Calculated properties

Crystal	System	Theory	Remark	Result
Ir(100) surface reaction Ir(cyclo[CCH2CH2CHCHCH2CH2CH])(MeCp)* → Ir(MeCp)* + cyclo[CCH2CH2CHCHCH2CH2CH]*	-	RPBE//rev-vdW-DF2	an adsorbate's ring lies on the surface, and has nearly left its metal; a much lower path may exist; no saddle, and the path may rise further	energy of the proposed path's top above the adsorbed reactant 0.98 eV
gaseous AlH2F	name: fluorodihydridoaluminium	binary-encounter-Bethe (BEB) theory on G0W0 levels//ωB97X-D3(BJ)	not checked against measurements	total electron-impact ionization cross section at 100 eV 4.56 Å²; total electron-impact ionization cross section at 200 eV 3.71 Å²; total electron-impact ionization cross section at 500 eV 2.24 Å²; total electron-impact ionization cross section at 1000 eV 1.37 Å²